Task: estimate the r²SCAN result for interstitial Cr at the Frank partial of vacancy type in silicon (Fd3̄m) (Burgers vector 1/3⟨111⟩, line along ⟨110⟩, fault plane (111), core structure: 5/7 ring, with every atom fourfold, one defect per 15.4 Å of line).
Answer: distance between Cr and its closest neighboring atom at the core, charge +1 2.50 Å, Löwdin charge on Cr at the dislocation core in charge state +1 0.73 e, m_Hirshfeld(Cr) at the dislocation core, q = +1 3.54 μ_B, lowest-energy site to core center distance (q = +1) 2.1 Å and excess Voronoi cell volume in the defect-free core at its preferred segregation site (charge state +1) 5.0 %

Q: What does r²SCAN give for an extra Cr atom in amorphous Si3N4 (charge +1, mean over cells' lowest sites) (remark: this method missed its lab check; a learned potential made the glass; the guest binds to a flaw of the glass in some cells)?
A: The nearest-neighbor distance of Cr is 2.01 Å.

Task: estimate the PBEsol result for Cr_Nb at the 1/2⟨111⟩ screw dislocation in niobium (Im3̄m) (Burgers vector b = 1/2⟨111⟩, ξ = ⟨111⟩, linear defect density of 1 per 8.5 Å).
Answer: shortest interatomic distance to Cr at the core 2.64 Å, Loewdin partial charge of the chromium atom at the dislocation core 0.34 e, lowest-energy site to core center distance 8.9 Å and ΔV/V (Voronoi) of its most favorable site in the clean core -0.6 %